Calculated properties

compound & space group & system & functional & work function [eV] \\
\hline
CrFeCoGe & Imm2 & (011) surface, ending in half a plane of Fe over Cr & r2SCAN & 4.29 \\
Ni2FeO4 & Fd-3m & (100) surface, ending in Fe over Ni2O4 & r2SCAN & 4.84 \\
Y₂Co₃Al₉(001) surface & Cmcm & outermost layer 2 Al, subsurface Al & r2SCAN & 4.51 \\
Nb₂MoRh(100) surface & P4/mmm & outermost layer half a plane of Nb, subsurface MoRh & r2SCAN & 3.76 \\
Cr3Si-type Nb₃Pt(111) surface & - & outermost layer half a plane of Pt, subsurface 3 Nb & r2SCAN & 3.86 \\
ScCuAu(001) surface & I4mm & outermost layer Cu, subsurface Sc & r2SCAN & 4.65 \\
LaCo₂Ge₂(001) surface & I4/mmm & outermost layer half a plane of La, subsurface Ge & r2SCAN & 2.03 \\
TaV₂O₆(110) surface & P4₂/mnm & outermost layer 3 O, subsurface Ta₂V₄O₆ & r2SCAN & 5.12 \\
Mn3SbTe3 & P63/m & (10-10) surface, ending in Mn over Te & r²SCAN+rVV10 & 5.19 \\
UPdSn(0001) surface & P6₃/mmc & outermost layer U, subsurface PdSn & r2SCAN & 2.68 \\
double perovskite La₂CoIrO₆(010) surface & - & outermost layer half a plane of O, subsurface half a plane of O and La & r2SCAN & 4.20 \\
Mn2Ge & P63/mmc & (11-20) surface, ending in Mn2Ge over Mn2Ge & r2SCAN & 4.27 \\
ZrNb₃Sn₂C₂(101̄1) surface & P3m1 & outermost layer Zr, subsurface C & r2SCAN & 3.40 \\
SrPtSi(110) surface & P2₁3 & outermost layer Sr, subsurface SrPtSi & r2SCAN & 2.44 \\
Ca₆MgAl(101) surface & I4/mmm & outermost layer half a plane of Mg, subsurface Ca & r2SCAN & 2.81 \\
Hf₂Pd₂InSb(001) surface & I4̄2d & outermost layer half a plane of Pd, subsurface Hf₂InSb & r2SCAN & 3.86 \\
HoMnSi(101) surface & Pnma & outermost layer HoSi, subsurface Ho & r2SCAN & 3.14 \\
SrMg₁₁Ag(010) surface & C2/m & outermost layer SrMgAg, subsurface 2 Mg & r2SCAN & 3.04 \\
Sr₂Ti₂O₅(010) surface & Imma & outermost layer TiO, subsurface O & r2SCAN & 3.32 \\
ordered Sn₀.₂₅Ge₀.₇₅(001) surface & P4̄m2 & outermost layer Ge, subsurface Ge and Ge & r2SCAN & 4.62 \\
Ca₂Pd₂Sb(001) surface & C2/c & outermost layer half a plane of Sb, subsurface Ca & r2SCAN & 3.45 \\
BaMg₂Pt₂(101) surface & I4/mmm & outermost layer half a plane of Ba, subsurface Mg & r2SCAN & 2.25 \\
SrRu₂O₈(101̄1) surface & R3̄ & outermost layer O, subsurface RuO & r2SCAN & 6.27 \\
half-Heusler TaCoSn & F-43m & (100) surface, ending in half a plane of Co over TaSn & r2SCAN & 3.75 \\